Hf2Zn (space group I4/mmm) by r²SCAN → intrinsic resistivity at 300 K 31 μΩ-cm
C54 TiSi2 (space group Fddd) by PBEsol → intrinsic resistivity at 300 K 11 μΩ-cm [experiment: resistivity 15 μΩ cm (bulk)]